DFT results

## ordered AlSb0.5As0.5 in P-4m2, Sn substitutional on Al, alloy with an ordered atomic arrangement
HSE results
distance from the Sn atom to its nearest neighbour, As (charge +1): 2.63 Å
displacement of the Sn atom from the lattice site (charge +1): 0.03 Å